* zircon-type ZrSiO₄, (Y_Zr–Hᵢ) defect complex, charge -1, spin 1/2, about C1 symmetry, nucleus: O with 1 Si at 1.61 Å and 2 Zr at 2.20 to 2.22 Å, 2.22 Å from the atom with the most spin: r2SCAN on HSE06 geometries (remark: this charge is never the stable one) eQV_zz/h at the ¹⁷O nucleus -2.49 MHz, net spin within the atom's Voronoi cell 0.029 electrons
* breaking of the Sn-O bond in a cluster model of SnO₂, Sn(OH)₃-OSn(OH)₃, on reaction with H₂PO₄⁻ in the aqueous phase, microsolvated by 3 extra waters, 1 mol/L etchant, metal binds the entering ligand first: ωB97M-V/SMD//B3LYP-D4 (remark: this method missed its lab check; rough, as its top isn't a saddle; the metal has fewer neighbors than in many solids, so may react far more easily than its film; the metal may hold too few waters; ωB97M-V's barriers on metals are below measured ones; forms with a further bridge, which can be much lower, were left out) gas-phase electronic component of the free-energy barrier at 25 °C 26.4 kJ/mol, implicit solvation contribution to the free energy barrier at 25 °C 25.9 kJ/mol, zero-point vibrational energy (ZPVE) contribution to the Gibbs energy of activation at 25 °C -6.5 kJ/mol, thermal enthalpy correction to ΔG‡ (excluding ZPE) at 25 °C 0.5 kJ/mol, −TΔS contribution to ΔG‡ at 25 °C -3.2 kJ/mol
* bare Cu(100), ordered monolayer of the alkyne C8H6 (R-C≡CH → RCC* + ½ H2, R = phenyl), 5.26 molecules per nm², 2 per cell: rev-vdW-DF2 (remark: not checked against measurements) energy change per molecule on reaction of the gas with the uncoated surface (negative if energy is released) -1.23 eV, reaction energy per unit area relative to the uncoated surface and gas-phase molecules (negative = favorable) -6.5 eV/nm², WF of the uncoated surface 4.81 eV
* a-InGaZnO (In:Ga:Zn = 1:4:1), O atom (bonded to 3 Ga; 3.43 Å from the defect) at an O vacancy (charge +2; the missing O was bonded to 2 Ga and 2 Zn; nearest metals Ga at 2.0 Å, Zn at 2.4 Å, Ga at 2.8 Å, Zn at 2.9 Å and Zn at 3.3 Å): DFT-r2SCAN (remark: such values missed their lab check; a learned potential made the glass) electric quadrupole coupling constant C_Q of the O-17 nucleus 5.68 MHz, η_Q 0.78
* O interstitial in amorphous In-Ga-Zn-O (In:Ga:Zn = 2:3:1), site that relaxes to a peroxide ion in charge state 0, with one O bonded to Ga at 1.90 Å and In at 2.16 Å and the second O to Ga at 1.94 Å and Zn at 2.18 Å: DFT-r2SCAN (remark: a learned potential made the glass; not checked against measurements, and a related check on crystals missed; a single hole may be bound too weakly; one site in one model; includes a lasting rearrangement of the glass) (−1/0) level's depth below the conduction band minimum 1.17 eV, (−2/−1) level's depth below the conduction band minimum 1.29 eV, (−1/0) level relative to the valence band maximum 0.32 eV, (−2/−1) level relative to the valence band maximum 0.20 eV
* zinc blende gallium(III) arsenide in No. 216, (As_Ga–Ga_As) defect complex, charge -1, spin 1/2, about C3v symmetry, nucleus: Ga with 1 Ga at 2.39 Å and 3 As at 2.47 to 2.50 Å, 4.63 Å from the atom with the most spin, mean of 3 alike: DFT-HSE06 (remark: this charge is never the stable one; rough, as it's sensitive to the k-mesh; the isotropic part lacks core polarization) A_iso(⁶⁹Ga) -9.34 MHz, dipolar hyperfine coupling T(⁶⁹Ga) (A∥ = A_iso + 2T) 0.47 MHz
* initially bare β-Si3N4(10-10), after adsorbing 3.0 H per nm², removal of one surface atom as NH3(g), 1.32 nm² cell: RPBE//r2SCAN+rVV10 (remark: not checked against measurements; a rebuilt layer, which a real surface needn't reach; an upper bound) E_rem, lowest value among the sites found, any ligands sourced from the surface 4.29 eV
* reaction of [B(H₃SiO₄)(OH)₂] with H₂O in water to give [B(H₃SiO₄)(OH)₃]⁻ and H⁺, ligand, in any protonation state: silicate: DLPNO-CCSD(T)/CBS//B3LYP-D4 plus ωB97M-V/SMD solvation with no outer waters and a literature proton hydration energy (remark: the same calculation in ωB97M-V/SMD missed its lab check; the method's mean absolute error on like measurements is 4.4 log units) −log K_a at 25 °C 11.5
* titanium–oxygen bond rupture by H₂O₂ in water, with the oxygen–oxygen bond preserved, for the TiF₃–OSi(OH)₃ cluster representing titanium silicate, microsolvated by 3 extra waters, 1 mol/L etchant, metal binds the entering ligand first: ωB97M-V/SMD//B3LYP-D4 (remark: this method missed its lab check; in ωB97M-V/SMD it lies below a neighboring minimum, so is no barrier from that side; includes the metal's uptake of water; the metal may hold too few waters; forms with a further bridge, which can be much lower, were left out) Gibbs free energy of the second transition state (H transfer) relative to the separated reactants at 25 °C -7.2 kJ/mol, G_rel of the 3rd TS (H transfer, T = 25 °C, zero at separated reactants) -14.7 kJ/mol, relative Gibbs energy of TS4 (hydrogen transfer, 25 °C, separated reactants taken as zero) -18.2 kJ/mol
* ordered Hf₀.₅Zr₀.₅O₂ in No. 7, (Si_Hf–W_Hf) defect complex, polar orthorhombic phase, Hf and Zr in alternate (001) planes, charge -1, spin 3/2, about C1 symmetry, nucleus: O with 2 Zr at 2.00 to 2.14 Å and 1 W at 2.06 Å, 2.06 Å from the atom with the most spin: r2SCAN on HSE06 geometries (remark: the sign means little, as η is near 1) eQV_zz/h at the ¹⁷O nucleus 2.17 MHz
* disilicon dinitride oxide in No. 36, (C_N–N_O) defect complex, charge +1, spin 1/2, about C1 symmetry, nucleus: Si with 1 O at 1.61 Å, 2 N at 1.72 to 1.73 Å and 1 C at 1.89 Å, 2.93 Å from the atom with the most spin: DFT-HSE06 net spin within the atom's Voronoi cell 0.031 electrons, spin-up minus spin-down s occupation in the atom's PAW sphere 0.005 electrons, PAW-sphere p spin population of the atom 0.013 electrons, integrated d spin density inside the atomic PAW sphere 0.006 electrons
* w-aluminum nitride, (Ca_Al–Ti_Al) defect complex, charge -1, spin 1/2, about Cs symmetry, nucleus: Ca with 5 N at 2.18 to 2.93 Å, part of the defect, 3.11 Å from the atom with the most spin: r2SCAN on HSE06 geometries eQV_zz/h for ⁴³Ca -2.02 MHz, net spin within the atom's Voronoi cell 0.004 electrons
* a-InGaO (In:Ga = 3:1), O atom (bonded to 4 In; 2.95 Å from the defect) at an O vacancy (charge +2; the missing O was bonded to 2 In and 1 Ga; nearest metals Ga at 2.1 Å, In at 2.5 Å, In at 2.7 Å, In at 3.1 Å and In at 3.2 Å): DFT-r2SCAN (remark: not checked against measurements; a learned potential made the glass; without the cell's charged background, about 0.2 eV higher per unit of positive charge; with the core hole its sign may differ) O 1s binding energy shift in the initial-state approximation, relative to the O mean in the pristine film 0.35 eV, ΔE_B(O 1s, initial state) with respect to the same site in the defect-free cell 0.22 eV
* transition state 2 of the In(OH)₂(H₂O)-PH₂ + OH⁻ reaction in aqueous solution (In–P scission, cluster model of InP), 6 further explicit waters, etchant at 1 mol/L, hydrolysis; at this point: H transfer: B3LYP-D4/C-PCM In–P distance to the leaving group 4.500 Å, imaginary frequency (absolute value) 1203 cm^-1
* the aqueous oxidation of the Si-Si bond of SiH2(SiH3)-SiH3 (a cluster model of silicon) by HO2⁻, 2 further explicit waters, etchant at 1 mol/L, multistep oxidation: ωB97M-V/SMD//B3LYP-D4 (remark: this method missed its lab check) Gibbs free energy of the reactant complex relative to the separated reactants at 25 °C 29.5 kJ/mol, free energy ΔG_int at 25 °C of the reaction intermediate prior to bond scission relative to the free reactants 24.2 kJ/mol, free energy of the second transition state (Si–O bond forming, Si–Si and O–O bonds breaking, hydrogen transfer) with respect to the isolated reactants at 25 °C 57.7 kJ/mol, ΔG of the product complex vs. separated reactants (25 °C) -492.1 kJ/mol
* InGaZnO4 (R3m) with Br on 2.78% of the O sites (1.4×10²¹ cm⁻³), crystal with Ga and Zn in separate layers, periodic array of neutral dopants, site beside 1 Ga and 3 Zn, at the undoped r2SCAN lattice, site symmetry m, no spin-orbit coupling: DFT-r2SCAN (remark: the same calculation in HSE06 missed its lab check) Burstein–Moss shift ΔE_BM (undoped host, rigid bands, same electron concentration) 1.350 eV, electron effective mass from the plasma frequency (undoped host, rigid bands, same n) 0.467 m0, unscreened plasma energy of the undoped host in the rigid-band approximation at the same electron concentration 2.01 eV